At the r2SCAN+rVV10 level, the reaction Mo(NtBu)2(NMe2)2 → Mo(NtBu)2(NMe2)* + NMe2* (Mo(NtBu)2(NMe2)2 = bis(tert-butylimido)bis(dimethylamido)molybdenum) at a full inhibitor layer of 3-hexyne (bound by hexyne → C6H9* + ½ H2; 2.8 per nm²) on bare TiN(100) slab (supercell area of 1.78 nm²) (remark: an unconfirmed saddle; its electronic state is in doubt; the inhibitors move aside, over an unknown barrier) shows a Bader charge of the reacting Ti atom at the transition state of 1.98 e, a Bader charge of the reacting Mo atom at the transition state of 1.96 e and a Bader charge of the reacting N atom at the transition state of -1.15 e.